DFT results

- ScCr<sub>3</sub>As<sub>3</sub> [No. 194]: r2SCAN+rVV10 average volume per atom 17.5 Å3/atom